* orthorhombic CoNi3Si8 (Cmmm), Ag-on-Ni substitution (Ag_Ni) (site 1 of 2), sublattice concentration 1/6: optB88-vdW N(E) within ~0.4 eV of EF 0.294 states/eV per atom
* orthorhombic HfTiGe2Si2 (F222): LDA N(E) within ~0.4 eV of EF 0.341 states/eV per atom
* tetragonal IrCoCuAl3 (P4mm), neutral Cu-site vacancy (V_Cu), periodic cell with 24 atoms: r2SCAN N(E) within ~0.4 eV of EF 0.257 states/eV per atom, near-EF spin polarization 1.52 %, highest spin moment of any atom 0.785 Bohr magnetons
* WReO6 (P4/mmm), neutral O vacancy (next to 1 Re and 1 W), 32-atom cell: PBEsol N(E) within ~0.4 eV of EF 0.250 states/eV per atom
* tetragonal Ta2Si (I4/mcm): WC N(E) within ~0.4 eV of EF 0.595 states/eV per atom
* Sr3CaSi8 (C222): SCAN (remark: doubtful) N(E) within ~0.4 eV of EF 0.267 states/eV per atom
* cubic PdAl2O4 (Fd-3m): revPBE N(E) within ~0.4 eV of EF 0.603 states/eV per atom
* ZrSnS2Te2, freestanding sheet: PBEsol N(E) within ~0.4 eV of EF 0.298 states/eV per atom
* bcc Fe, substitutional Ru (Ru_Fe), sublattice concentration 1/32: optB88-vdW N(E) within ~0.4 eV of EF 0.988 states/eV per atom, near-EF spin polarization 28.82 %, net magnetic moment of the simulation cell (spin only) 66.06 Bohr magnetons, highest spin moment of any atom 2.180 Bohr magnetons
* ZnAg3 (P63/mmc), neutral Zn-on-Ag antisite, 24-atom cell: PBEsol (remark: doubtful) N(E) within ~0.4 eV of EF 0.258 states/eV per atom
* orthorhombic In2Ga4P3Sb3 (Pmm2), neutral Ga-site vacancy (V_Ga) (next to 4 P), periodic cell with 24 atoms: r2SCAN N(E) within ~0.4 eV of EF 0.224 states/eV per atom
* rutile-type IrO2, N-on-O substitution (N_O), sublattice concentration 1/16: PBE (remark: doubtful: the average over energy may be far from the value at the Fermi level itself, and can even change the other way) N(E) within ~0.4 eV of EF 0.467 states/eV per atom
* rock-salt LaSb (Fm-3m): r2SCAN+D3(BJ) N(E) within ~0.4 eV of EF 0.107 states/eV per atom
* C15 CaAl2, neutral antisite Al on the Ca sublattice (Al_Ca), periodic cell with 24 atoms: rSCAN N(E) within ~0.4 eV of EF 0.469 states/eV per atom
* YFe3 (R-3m), Co substituting for Fe (site 1 of 3), 3.7% Co: LDA N(E) within ~0.4 eV of EF 1.000 states/eV per atom, near-EF spin polarization -17.89 %, net magnetic moment of the simulation cell (spin only) 49.65 Bohr magnetons, highest spin moment of any atom 2.271 Bohr magnetons
* B2 ScRu (Pm-3m): PBE N(E) within ~0.4 eV of EF 0.837 states/eV per atom
* alpha-Cr: PBEsol N(E) within ~0.4 eV of EF 0.780 states/eV per atom
* SnSi2 (C2/m): PBEsol N(E) within ~0.4 eV of EF 0.156 states/eV per atom
* orthorhombic HfWO4 (Cmmm), Si-on-W substitution (Si_W), sublattice concentration 1/4: r2SCAN N(E) within ~0.4 eV of EF 0.407 states/eV per atom
* orthorhombic Ti2TaMoSe8 (Pmm2): PBE N(E) within ~0.4 eV of EF 0.476 states/eV per atom
* hexagonal TiMoTe4 (P-6m2), Sb-on-Te substitution (Sb_Te) (next to 3 Mo), 25% Sb doping: r2SCAN+rVV10 N(E) within ~0.4 eV of EF 0.707 states/eV per atom
* Li15Si4 (I-43d), neutral Si interstitial, 38-atom cell: r2SCAN N(E) within ~0.4 eV of EF 0.128 states/eV per atom
* CuIn2O4 (I41/amd): PBEsol N(E) within ~0.4 eV of EF 0.528 states/eV per atom, near-EF spin polarization -68.62 %, highest spin moment of any atom 0.594 Bohr magnetons
* trigonal TaSi5C6 (P3m1), B-on-C substitution (B_C) (site 3 of 6), sublattice concentration 1/24: PBE N(E) within ~0.4 eV of EF 0.207 states/eV per atom